Calculated properties

ordered Na0.5Li0.5AuPbTe2 (space group P2)
functional: hybrid DFT (HSE06)
shortest center-to-vertex distance in the Te coordination polyhedron: 2.589 Å
largest Te–ligand distance in the first coordination shell: 2.591 Å

Au2HgSiS3Te (space group Cm)
functional: DFT (r2SCAN)
shortest center-to-vertex distance in the Te coordination polyhedron: 2.555 Å
largest Te–ligand distance in the first coordination shell: 2.973 Å

ZnCd3SSe2Te (space group Cm)
functional: hybrid DFT (HSE06)
shortest center-to-vertex distance in the Te coordination polyhedron: 2.666 Å
largest Te–ligand distance in the first coordination shell: 2.817 Å

ordered NiTe0.25S0.75 (space group Pm)
functional: r²SCAN+rVV10
shortest center-to-vertex distance in the Te coordination polyhedron: 2.444 Å
largest Te–ligand distance in the first coordination shell: 2.597 Å

MoTeS4 (space group P2/m)
functional: r²SCAN+rVV10
shortest center-to-vertex distance in the Te coordination polyhedron: 2.579 Å
largest Te–ligand distance in the first coordination shell: 2.617 Å